formula; system; theory; remark; zinc-67 quadrupolar coupling C_Q [MHz]
melt-quenched amorphous InGaZnO4 (quench rate 3 K/ps); "Zn atom (bonded to 4 O; 2.66 Å from the defect) at interstitial H (charge -1; as H on metal; nearest metals Ga at 1.6 Å, Zn at 1.8 Å, Zn at 2.5 Å, Ga at 2.6 Å and Zn at 2.7 Å)"; LAK on r²SCAN geometries; "such values missed their lab check; a learned potential made the glass; usually not the lowest form at this charge"; -27.5